Computed values

Calculations on the reaction SiH4(g) + H* → SiH3* + H2(g) (exchange with a surface group; the molecule's Si atom gives one of its own H atoms to the leaving group, and takes the surface's) at a surface Si atom on H-terminated 3C-SiC(001)-(2×1) (cell cross-section 1.52 nm² parallel to the surface) with r2SCAN+rVV10 yield a bond distance of the new Si-Si bond in the product state of 2.34 Å and a Si–H distance for the bond formed in the reaction, in the product of 1.49 Å.